Simulation summary

| Crystal | System | Functional | Remark | Intensity-weighted centroid of the harmonic frequencies [cm⁻¹] | Harmonic wavenumber with deuterium substituted for hydrogen [cm⁻¹] |
|---|---|---|---|---|---|
| otherwise H-covered Si(110) | band of the bend of SiH bonded to three Si (4 modes per cell) at the reacting site after the step SiH3CH3(g) → SiH2CH3* + H* (at two bonded surface atoms (bare Si and bare Si)), 1.3 nm² cell | r²SCAN+rVV10 | the product may have lower forms | 639 | 488 |